At the HSE06 level, a neutral Ge-on-Sn antisite in SnGe9Si2 in P-4m2 (48-atom cell, from the pure elements) (remark: doubtful: it includes the strain energy of another functional's geometry) shows a defect formation energy of -0.28 eV. At the PBEsol level, a neutral interstitial N atom in orthorhombic Mo2W3Nb3 in Immm, #71 (32-atom supercell, referenced to the pure elements) shows a defect formation energy of -0.40 eV. According to BLYP, a neutral Sn antisite on the Sb site in a sheet of BiSnSbTe4 (28-atom supercell, referenced to the pure elements) (remark: doubtful: it includes the strain energy of another functional's geometry) has a defect formation energy of 0.05 eV. According to LDA, a neutral Al antisite on the Ga site in tetragonal Al6Ga2Sr in P4/mmm, #123 (36-atom supercell, referenced to the pure elements) (remark: doubtful: it includes the strain energy of another functional's geometry) has a defect formation energy of 0.41 eV. According to HSE06, a neutral Pt-on-Y antisite in Mg3Y3PtPd2 in P31m (54-atom cell, from the pure elements) (remark: doubtful: it includes the strain energy of another functional's geometry) has a defect formation energy of 0.87 eV. According to r²SCAN, a neutral missing Mo atom in monoclinic MoWZr2C4 in P2/m, #10 (32-atom supercell, referenced to the pure elements) has a defect formation energy of 4.29 eV. At the MACE-MPA-0 (machine-learned potential) level, a neutral Ru vacancy in LaRuSn in C2/m (36-atom cell, from the pure elements) shows a defect formation energy of 0.32 eV. At the PBEsol level, a neutral Si vacancy in Hf4CuSi in P4/mcc (24-atom cell, from the pure elements) shows a defect formation energy of 3.63 eV. According to HSE06, a neutral missing Se atom in a sheet of MoWS3Se (36-atom supercell, referenced to the pure elements) has a defect formation energy of 2.65 eV. According to r²SCAN, a neutral missing Mo atom (next to 3 N) in monoclinic Mo6Ti2CN3 in C2, #5 (36-atom supercell, referenced to the pure elements) has a defect formation energy of 2.57 eV. According to r2SCAN-L, a neutral Y vacancy (next to 3 As and 3 S) in Y6As2PS3 in P-1 (36-atom cell, from the pure elements) (remark: doubtful: it includes the strain energy of another functional's geometry) has a defect formation energy of 2.43 eV. According to AM05, a neutral Ga vacancy (site 7 of 7) in Ga7P3Sb4 in Cm (42-atom cell, from the pure elements) (remark: doubtful: it includes the strain energy of another functional's geometry) has a defect formation energy of 1.27 eV. According to PBEsol, a neutral missing Sn atom in orthorhombic SnPdCu2 in Pmn2_1, #31 (32-atom supercell, referenced to the pure elements) has a defect formation energy of 2.20 eV. At the r²SCAN level, a neutral Si interstitial in tetragonal La8SiBi5 in I-4, #82 (28-atom supercell, referenced to the pure elements) shows a defect formation energy of -0.26 eV. According to PBEsol, a neutral S-on-As antisite in La6As2SeS3 in C2/m (36-atom cell, from the pure elements) has a defect formation energy of -1.27 eV. At the r2SCAN+rVV10 level, a neutral F vacancy in MnS2O6F2 in P-3 (33-atom cell, from the pure elements) shows a defect formation energy of 3.60 eV.